DFT results

According to RPBE//rev-vdW-DF2, Ru(PhEt) adsorbed on Ru(10-11) (PhEt: ethylbenzene) (remark: the same calculation in rev-vdW-DF2 missed its lab check) has a formation energy relative to Ru(s), CH<sub>4</sub>(g) and H<sub>2</sub>(g) of 8.25 eV.
According to PBEsol, wurtzite GaN with Sc on 41.7% of the cation sites ((0001) film at +1% biaxial strain, one quasi-random Ga28Sc20N48 cell, lowest unconstrained path found for polarization reversal in 48 formula units) (remark: not checked against measurements) has a ferroelectric switching barrier of 65.3 meV per formula unit.
At the r2SCAN level, the Sn<sub>Ga</sub>–F<sub>i</sub> pair in wurtzite gallium nitride (charge 0, atom: F with 5 Ga at 2.00 to 2.60 Å, 1 Sn at 2.04 Å and 6 N at 2.30 to 2.48 Å, part of the defect) shows a ground-state partial charge on fluorine from Bader analysis of -0.84 e.
According to r2SCAN+rVV10//rev-vdW-DF2, CH<sub>2</sub>CHC* → CHCHC* + H* on Ir(211) (remark: the same calculation in rev-vdW-DF2 missed its lab check) has an energy barrier for the surface reaction from the adsorbed initial state of 0.12 eV.
According to HSE06, a regular Si-Si bond with added N near the interface of nitrided SiO2 on Si(001) (1.2 angstroms inside the silicon from interface 1) (remark: one site in one model; this method missed its lab check) has a 0/-1 trap level above the silicon valence band edge of 0.25 eV.
At the rev-vdW-DF2 level, Na adatom on free-standing monolayer h-BN (remark: not checked against measurements) shows an E<sub>f</sub>(q = 0), μ_Na = μ(bcc Na) of 0.87 eV.
According to r2SCAN+rVV10, the reaction As4(g) → As4* (adsorption of a growth species) on clean GaP(001)-2×4 with mixed dimers (2.36 nm² cell) has a shortest bond from the adsorbed As to the surface's Ga of 3.03 Å.
According to rev-vdW-DF2, adsorbed CH<sub>3</sub>CCHCCH<sub>2</sub> on Al/Ir-terminated IrAl(110) (remark: this method missed its lab check) has a ΔE<sub>form</sub> (ref. CH<sub>4</sub>(g) and H<sub>2</sub>(g)) of 4.75 eV.
At the r2SCAN+rVV10 level, a single Cu adatom at an Bi-substituted close-packed step of Cu(100), with every second edge atom replaced by Bi (remark: this method missed its lab check on metal adatoms; the added element's arrangement is assumed; one such structure, met by chance) shows an E<sub>ads</sub> relative to the isolated atom, incorporated or surface-restructured configuration of -4.126 eV.
According to r2SCAN+rVV10//rev-vdW-DF2, the reaction AlI* + H* → Al* + HI* on Al/Sc-terminated Al3Sc(111) (remark: this method puts whole depositions too far uphill) has a reaction energy relative to isolated adsorbed species, without coadsorbate interactions of 1.80 eV.
At the r2SCAN + Boltzmann transport with a constant mean free path level, SrCu<sub>2</sub>Sb<sub>2</sub> in P4/nmm, tetragonal (r2SCAN lattice parameters and atomic positions) (remark: this method missed its lab check; so anisotropic that a polycrystal's value can lie far from the mean) shows an ordinary Hall coefficient R<sub>0</sub> at 295 K in a weak field parallel to a (negative for electron-like carriers) of 7.02 ×10⁻¹⁰ m³/C, a weak-field ordinary Hall constant at 295 K for a c-axis field (positive if hole-like) of 2.57 ×10⁻¹⁰ m³/C and a directionally averaged low-field Hall coefficient R<sub>0</sub> at T = 295 K of 5.54 ×10⁻¹⁰ m³/C.
At the r2SCAN with HSE06 band edges level, interstitial Co in anatase TiO2 in I41/amd (remark: a lower state may be missing; less sure for a partly filled d or f shell; the host's gap is unsure) shows a (+4/+3) thermodynamic transition level above the valence band edge of 1.11 eV, a (+4/+3) thermodynamic transition level below the conduction band edge of 2.52 eV, a (+3/+2) thermodynamic transition level above the valence band edge of 2.11 eV, a (+3/+2) thermodynamic transition level below the conduction band edge of 1.52 eV, a (+2/+1) thermodynamic transition level above the valence band edge of 3.02 eV and a (+2/+1) thermodynamic transition level below the conduction band edge of 0.61 eV.
At the DLPNO-CCSD(T)/CBS//B3LYP-D4 plus ωB97M-V/SMD solvation level, the aqueous reaction CH3C(O)OOH + H16OSi10 (SMILES O[SiH]1[SiH]2[SiH2][SiH]3[SiH2][SiH]([SiH2]2)[SiH2][SiH]1[SiH2]3) → CH3COOH + H16O2Si10 (SMILES O[Si]1(O)[SiH]2[SiH2][SiH]3[SiH2][SiH]([SiH2]2)[SiH2][SiH]1[SiH2]3) (solutes in molecular (undissociated) form, 1 M in pure water, implicit solvation only) (remark: checked against only a few measurements) shows a Gibbs free energy of reaction at 25 °C of -442.5 kJ/mol.
According to r2SCAN, TiAl in P4/mmm (L10 structure, in tension along [001], other stresses relaxed) (remark: past the first instability in r2SCAN) has a d<sub>min</sub>(Ti–Al) at peak stress (neighbor pairs of the unstrained lattice) of 3.37 Å, a largest separation of initially neighbouring titanium and aluminum atoms at the highest stress reached of 3.37 Å, a d<sub>min</sub>(Ti–Ti) at peak stress (neighbor pairs of the unstrained lattice) of 2.66 Å, a length of the longest original Ti–Ti bond at the stress maximum of 2.66 Å, a d<sub>min</sub>(Al–Al) at peak stress (neighbor pairs of the unstrained lattice) of 2.66 Å and a length of the longest original Al–Al bond at the stress maximum of 2.66 Å.
At the ωB97M-V/SMD//B3LYP-D4 level, the aqueous cleavage of the Ge-O bond of Ge(OH)3-OGe(OH)3 (a cluster model of GeO2) by HF (3 further explicit waters, etchant at 1 mol/L, associative path) (remark: this method missed its lab check) shows a ΔE<sub>elec</sub> of the reactant complex vs. separated reactants of -55.1 kJ/mol, an electronic energy of TS1 (Ge–F bond formation) relative to the isolated reactants of -38.8 kJ/mol, a relative electronic energy of the first intermediate (adduct, separated reactants = 0) of -60.3 kJ/mol, a relative electronic energy of TS2 (H transfer, separated reactants as zero) of -55.0 kJ/mol, an E<sub>elec</sub> rel. to isolated reactants (2nd intermediate, adduct) of -61.9 kJ/mol and a TS3 electronic energy (Ge-O bond breaks, vs. free reactants) of -54.9 kJ/mol.
At the ωB97M-V/SMD//B3LYP-D4 level, the Si-N bond-breaking step in wet etching of SiBN (modeled by the Si(OH)<sub>3</sub>-NHBH<sub>2</sub> cluster) by liquid water (+3 explicit H2O, pure H2O, associative) (remark: this method missed its lab check; in ωB97M-V/SMD it lies below a neighboring minimum, so is no barrier from that side) shows a G<sub>rel</sub> of the 1st TS (Si–O formation with 2-fold H transfer, 25 °C, separated reactants as reference) of 94.9 kJ/mol.
According to r2SCAN+rVV10, a P4mm BaTiO<sub>3</sub>(001) slab between two SrO-terminated SrRuO<sub>3</sub>(001) electrodes held at the same potential (17 cation planes with TiO<sub>2</sub> outermost, ε<sub>biaxial</sub> = -3%, SrRuO<sub>3</sub> (Pm-3m perovskite) strained to the film's in-plane cell, sharp-interface monodomain model) (remark: not checked against measurements; carriers spilled into the film in r2SCAN+rVV10, so barriers and fields reflect a pinned band edge, not the interface) has an OOP polarization at E = 0 for the atomic configuration at the center of the film of 42.4 μC/cm2.
According to HSE06-D3(BJ)//r2SCAN+rVV10, a full inhibitor layer of butanethiol (bound by BuSH + OH* → C4H9S* + H2O) on amorphous Ta2O5 with 4.7 OH per nm² (1.27 nm² cell, 3.1 molecules per nm²) (remark: r2SCAN+rVV10 missed its lab check on layers' densities and losses; one patch of a glass that a learned potential made; the full layer is unfavourable at 200 °C and 100 Pa; the slab has a lower form) has a mean per-molecule reaction energy (ΔE) of -0.25 eV and a ΔE<sub>rxn</sub> for re-adsorbing the most weakly bound molecule of -0.38 eV.
At the optB88-vdW//rev-vdW-DF2 level, adsorbed CCHCHCHCCC on Al/Co-terminated CoAl(110) (remark: the same calculation in rev-vdW-DF2 missed its lab check) shows a ΔE<sub>form</sub> (ref. CH<sub>4</sub>(g) and H<sub>2</sub>(g)) of 8.90 eV.
According to ωB97X-D3(BJ), gaseous PhNHMe (name: N-methylaniline) has a shortest C–H bond of 1.091 Å, a max. C-H bond distance of 1.107 Å, a shortest N–C bond of 1.391 Å, a max. N-C bond distance of 1.447 Å, a bond length between N and H of 1.006 Å and a shortest distance between two bonded carbon atoms of 1.390 Å.
At the LAK on r2SCAN geometries level, an O atom (bonded to 1 In, 1 Ga and 1 Zn; 3.08 Å from the defect) at an O vacancy holding one H (charge -1; as H on metal; the missing O was bonded to 1 In and 3 Zn; nearest metals Zn at 1.7 Å, Zn at 1.9 Å, Zn at 2.6 Å, In at 3.1 Å and Ga at 3.3 Å) in amorphous InGaZnO4 (remark: such values missed their lab check; a learned potential made the glass; metals trap two of the electrons, and in HSE06 such forms are almost never as stable as charge +1) shows a C_Q (e²qQ/h) of ¹⁷O of 4.51 MHz.
At the HISS level, interstitial C in monoclinic HfO2 in P21/c (net spin 1 μB at charge +3 and 0 μB at charge +2, in a metastable form at charge +3) (remark: one charge is never the lowest (negative U); this method missed its lab check) shows a (+3/+2) thermodynamic transition level above the valence band edge of 1.29 eV and a (+3/+2) thermodynamic transition level below the conduction band edge of 5.28 eV.
According to transition-state theory on r2SCAN+rVV10, the reaction MoCl5 → MoCl4* + Cl* at a full inhibitor layer of butanethiol (bound by BuSH → C4H9S* + H*; 0.7 per nm²) on SiO<sub>2</sub> (amorphous, dried, strained exposed Si, 1.4 free OH/nm²) (1.45 nm² surface unit cell, gas-phase pressure of 10 Pa) (remark: not checked against measurements; one patch of a glass that a learned potential made; the product can fall back, so it assumes a further step that takes 1 s; the slab has a lower form; with estimated vibrations) has a log10 of the net rate per site in s⁻¹ at 250 °C, ignoring competing reactions of -2.5, a log10 of the net rate per site in s⁻¹ at 400 °C, ignoring competing reactions of -4.4 and a log10 of the net rate per site in s⁻¹ at 550 °C, ignoring competing reactions of -6.1.
According to PBEsol on r2SCAN geometries, the I2-type stacking fault in the (0001) plane of random substitutional hcp Ru<sub>0.667</sub>W<sub>0.333</sub> (before any segregation) (remark: the same calculation in r2SCAN missed its lab check) has an areal fault energy of 302 mJ/m².
According to r2SCAN, Y substituting for Zr at the I2 intrinsic stacking fault on (0001) in Zr (zirconium) in P6<sub>3</sub>/mmc, hexagonal has a d<sub>NN</sub>(Y), site closest to fault plane of 3.247 Å, a nearest-neighbor distance of Y far from the fault of 3.246 Å and a defect relaxation volume away from the fault, in the bulk-like region of 6.5 Å^3.
At the PBE0-D3(BJ) level, gaseous Hf(NCO)(OMe)3 shows a molecular dipole moment of 4.50 D, a HOMO energy, E<sub>HOMO</sub> of -7.95 eV, a calculated E<sub>gap</sub> (HOMO-LUMO) of 7.50 eV, a zero-point energy (ZPE) of 361.0 kJ/mol, a molar entropy under standard conditions of pressure, 298 K of 532 J/(mol K) and an ω of the strongest IR band (harmonic) of 2352 cm-1.
According to ωB97M-V//ωB97X-D3(BJ), gaseous PH2Br (name: bromophosphine) has a P(3p) character of the attached electron's orbital at the anion's equilibrium geometry of 65 %, a Br(4p) character of the attached electron's orbital at the anion's equilibrium geometry of 31 % and an RMS radius of the excess-electron orbital in the relaxed anion of 2.2 Å.
According to HISS + one-dimensional multiphonon theory with HSE06 coupling, the Vac<sub>N</sub>–Vac<sub>Si</sub> pair in β-silicon nitride (3-fold Si-coordinated N site, mean distance 1.73 Å, total magnetic moment 1 μB for q = 0 and 0 μB for q = -1, metastable configuration for q = -1) (remark: from an extrapolated curve; other routes probably dominate; such values missed their lab check badly, and real capture can be far faster) has a direct multiphonon hole capture cross-section at room temperature, charge state -1 of 1.9e-18 cm².
At the ωB97M-V//ωB97X-D3(BJ) level, the gas-phase dissociative electron attachment e⁻ + ScMe2(OH) → ScMe(OH)⁻ + CH3 (remark: not checked against measurements) shows a 0 K thermochemical limit for the reaction of 2.28 eV.
At the HSE06+rVV10 on r2SCAN+rVV10 geometries level, isolated Sc atom on substrate-free single-layer h-BN with a 21.8° misorientation tilt boundary of pentagons and heptagons having homonuclear B-B bonds (remark: the same calculation in r2SCAN+rVV10 missed its lab check) shows an E<sub>b</sub> at the lowest-energy site, relative to the free atom (positive = bound) of 1.34 eV, a relative energy of the permeation transition state (reference: isolated atom) of 2.12 eV, a relative energy of the deepest site (zero: adatom on pristine sheet) of -1.05 eV and a relative energy of the pass-through transition state (zero: adatom on pristine sheet) of 2.40 eV.
At the transition-state theory on r2SCAN+rVV10 level, the reaction Hf(NO3)4 → HfN4O12* (with its ring open) at a full inhibitor layer of acetic acid (bound by AcOH → C2H3O2* + ½ H2; 7.4 per nm²), less one molecule per cell, on W(110) (clean surface) (1.48 nm² surface unit cell, gas-phase pressure of 10 Pa) (remark: not checked against measurements; a higher saddle may lie on the way; an unconfirmed saddle; the inhibitors move aside, over an unknown barrier; with estimated vibrations) shows a decadic logarithm of the reverse reaction rate constant, k in s⁻¹, at 250 °C of 1.7 and a base-10 logarithm of the reactive sticking coefficient, 250 °C of 0.0.
According to r2SCAN+rVV10, SnCl4 adsorbed on bare NiAl(110) (coverage 1.08 per nm², intact) (remark: partly dissociated, with a bond stretched by over 18%; at best metastable, as a reacted form is lower in r2SCAN+rVV10) has a shortest bond from adsorbate Sn to surface Ni of 2.61 Å, a shortest bond from adsorbate Cl to surface Al of 2.26 Å and a largest change in Sn–Cl bond distance upon adsorption of 0.613 Å.